Simulation summary

LaBi (space group Fm-3m)
functional: r2SCAN+rVV10
calculated bandgap energy: 0.00 eV
measured: band gap = 0 eV (NaCl type, a metal, no gap)

P63/mmc V2GaC(0001) with a P63/mmc V2AlC(0001) overlayer
functional: r2SCAN+rVV10
W_sep: 6.09 J m-2
shortest interatomic distance across the interface: 2.77 Å
contact potential: -0.00439 eV

P63/mmc MoS2(0001) with a P-3m1 SrMg2As2(0001) overlayer
functional: r2SCAN+rVV10
W_sep: 0.501 J m-2
shortest interatomic distance across the interface: 2.76 Å
interface dipole: -1.04 eV

R-3m NaHoS2(0001) with a P6322 Ni3N(0001) overlayer
functional: r2SCAN+rVV10 with HSE06 band edges
remark: this method failed a lab check: a barrier's change between two metals on one substrate; 4f levels left out
Schottky barrier to the conduction band: 2.79 eV
Schottky barrier to the valence band: 0.325 eV

Fm-3m SnF3(110) on F-43m TbNiSb(110), fit 2
functional: r2SCAN+rVV10 with HSE06 band edges
remark: 4f levels left out
valence band step from TbNiSb to SnF3: -2.25 eV
conduction band step from TbNiSb to SnF3: 1.27 eV

Pmmm KAuO2(011) on I-42d CuInSe2(101)
functional: r2SCAN+rVV10 with HSE06 band edges
valence band step from CuInSe2 to KAuO2: -1.23 eV
conduction band step from CuInSe2 to KAuO2: 0.927 eV

Ag(111) coating on Ta2O5(100) (B-type pentoxide type)
functional: r2SCAN+rVV10
remark: this method failed a lab check: a work of adhesion's change between two substrates
W_sep: 0.630 J m-2
work of adhesion (capped at twice the metal surface energy): 0.629 J m-2
wetting angle: 119 °

Pnma NdRhO3(100) on R-3c Al2O3(11-23)
functional: r2SCAN+rVV10 with HSE06 band edges
remark: 4f levels left out
valence band step from Al2O3 to NdRhO3: 1.07 eV
conduction band step from Al2O3 to NdRhO3: -4.86 eV

Fm-3m SrPo(100) with a P-421m BaS3(001) overlayer
functional: r2SCAN+rVV10
W_sep: 0.431 J m-2
shortest interatomic distance across the interface: 2.99 Å
interface dipole: 0.163 eV

R-3m RbSmO2(0001) with a Fm-3m Al(111) overlayer
functional: r2SCAN+rVV10
remark: this method failed a lab check: work of separation
W_sep: 0.300 J m-2

AuIn2(111)–GeS monolayer interface
functional: r2SCAN+rVV10 with HSE06 band edges
remark: this method failed a lab check: a barrier's change between two contacts, against spectra
Schottky barrier to the conduction band: 0.850 eV
Schottky barrier to the valence band: 1.55 eV

Sn(100) on TiO2(001) (anatase structure)
functional: r2SCAN+rVV10
equilibrium interface separation d_eq: 1.95 Å